{"compound": "KLiSi10O21", "space_group": "P2/c", "method": "r2SCAN+rVV10", "D_calc [g cm⁻³]": 2.56, "signed distance to the hull of all other phases (positive above) [meV per atom]": 44, "cohesive energy (E_coh) [eV atom⁻¹]": 6.30}
{"compound": "Ni2GeMoRe2O14", "space_group": "P-31c, #163", "method": "r2SCAN+U+rVV10", "calculated electronic band gap [eV]": 2.04}
{"compound": "SrSi4O9", "space_group": "P21", "method": "DFT-r2SCAN", "signed distance to the hull of all other phases (positive above) [meV per atom]": 35}
{"compound": "Ti2AgC(001) slab", "space_group": "Pmmn, #59", "method": "DFT-r2SCAN", "remark": "on (001), O next to Ti, H to Ag and Ti", "energy barrier for H2O dissociation from the molecularly adsorbed state (r²SCAN) [eV]": 0.41, "r2SCAN saddle-point energy for H2O dissociation [eV]": -0.02}
{"compound": "MgHf16Ni31Al16", "space_group": "I-43m, #217", "method": "DFT-r2SCAN", "shear modulus [GPa]": 46, "elastic modulus [GPa]": 127}
{"compound": "Mg31BeSe31S", "space_group": "Cm, #8", "method": "HSEsol", "calculated electronic band gap [eV]": 3.57}
{"compound": "Ag7PdF4", "space_group": "P3m1, #156", "method": "DFT-r2SCAN", "calculated electronic band gap [eV]": 0.00}
{"compound": "BaCuGa", "space_group": "I41md, #109", "method": "DFT-r2SCAN", "K0 [GPa]": 42}
{"compound": "K3Ir6Ge5Si", "space_group": "Imm2", "system": "(001) surface, slab: large", "method": "BEEF-vdW, on RPBE's structures", "remark": "relaxed again to a c axis 10% longer than its try's", "BEEF-vdW hydrogen adsorption energy E_ads [eV]": -0.49, "BEEF-vdW adsorption energy of CO [eV]": -0.42, "BEEF-vdW adsorption energy of H relative to that of CO [eV]": -0.07}
{"compound": "Cs2S6O19", "space_group": "P-1, #2", "method": "r2SCAN+rVV10", "weighted surface energy of the Wulff shape [J m⁻²]": 0.16, "area fraction of the dominant facet family in the Wulff shape [%]": 25, "particle flatness (Wulff model)": 1.09, "elongation of the equilibrium morphology": 1.32, "Wulff crystal sphericity": 0.86, "formation energy of a 5 nm nanoparticle [eV atom⁻¹]": -1.439}
{"compound": "Bi2Ru2O7", "space_group": "Fd-3m, #227", "system": "V_O×", "method": "DFT-r2SCAN", "net moment change per monovacancy (ΔM_vac) [Bohr magnetons]": 0.01}
{"compound": "Co2Ni2Ge", "space_group": "R-3m, #166", "method": "DFT-r2SCAN", "D_calc [g cm⁻³]": 9.04, "signed distance to the hull of all other phases (positive above) [meV per atom]": 103, "cohesive energy (E_coh) [eV atom⁻¹]": 4.58, "density of states at the Fermi energy [per eV per atom]": 0.59}
{"compound": "NaSr6O6(O2)", "space_group": "Cm", "method": "DFT-r2SCAN", "D_calc [g cm⁻³]": 4.54, "signed distance to the hull of all other phases (positive above) [meV per atom]": 48, "cohesive energy (E_coh) [eV atom⁻¹]": 4.82}
{"compound": "CuMgPS4", "space_group": "I-4", "method": "DFT-r2SCAN", "K0 [GPa]": 45}
{"compound": "LaNi2Si2O", "space_group": "I4/mmm, #139", "method": "DFT-r2SCAN", "formation energy per atom [eV atom⁻¹]": -1.27}
{"compound": "SrYSc4Ga2Si2S2", "space_group": "Pmmn, #59", "method": "DFT-r2SCAN", "K0 [GPa]": 84}
{"compound": "In3Se4S", "space_group": "R-3m, #166", "method": "r2SCAN+rVV10", "volume per atom [Å^3/atom]": 24.6}
{"compound": "Hf3AlB4", "space_group": "P-6m2", "method": "DFT-r2SCAN", "volume per atom [Å^3/atom]": 12.4}
{"compound": "C15 YRh2(100) slab", "method": "DFT-r2SCAN", "workfunction [eV]": 3.61}
{"compound": "Na14Li", "space_group": "P42/mnm", "method": "DFT-r2SCAN", "net magnetization [μB/atom]": 0.00}
{"compound": "RaSr2(O2)3", "space_group": "C2/m, #12", "method": "DFT-r2SCAN", "position of the hole polaron level relative to the valence band edge [eV]": 2.60, "hole self-trapping energy [eV]": 1.12}
{"compound": "wurtzite GaAs", "space_group": "P63mc, #186", "system": "Zn_Ga", "method": "a hydrogen-like model (on r2SCAN's band mass)", "remark": "a hydrogen-like estimate", "acceptor level above the VBM [eV]": 0.04, "distance of the deepest charge transition level from the closer band edge [eV]": 0.04}
{"compound": "Ta4PtZn2", "space_group": "Cmmm, #65", "method": "DFT-r2SCAN", "net magnetization [μB/atom]": 0.00}
{"compound": "BiScO3", "space_group": "Pnma, #62", "method": "DFT-HSE06", "calculated minimum direct band gap [eV]": 3.82, "calculated band gap with SOC [eV]": 3.48}